crystal, system, functional, remark, lower limit of log10 of the uptake rate on oxidised W over that on SiO2 at 150 °C, lower limit of log10 of the uptake rate on oxidised W over that on SiO2 at 350 °C, upper bound on log10(r_ox-W/r_SiO2) at 150 °C, upper bound on log10(r_ox-W/r_SiO2) at 350 °C
"a-WO3 vs. a-SiO2 substrate pair (the former modeling W native oxide with 4.1 OH/nm², the latter with 4.1 OH/nm²)", "initial uptake of dichlorobis(cyclopentadienyl)hafnium with no inhibitor, precursor at 10 Pa", transition-state theory on optB88-vdW//r²SCAN+rVV10 (no better than guessing on published processes), "r2SCAN+rVV10 missed its lab check on sticking probabilities; first steps on ideal surfaces, not a film's selectivity; one patch of a glass that a learned potential made; the limits are for a further step that takes 1 s or no time; the reference surface relaxed to a lower form; the slab has a lower form; this approach missed its lab check on selectivity; uptake on SiO2 may be too low; uptake on oxidised W may be too low", -0.1, 1.3, 0.9, 2.8